Simulation summary

With MS0, we obtain for a (001) film of Nb3WMo2 (about 14 Å thick ({110} on the underlying cubic axes), with Ta for the outermost Mo) a work function of 4.66 eV. Calculations on the (001) surface of UAs (Fm-3m) (8.5 Å film) with r2SCAN yield a work function of 3.56 eV.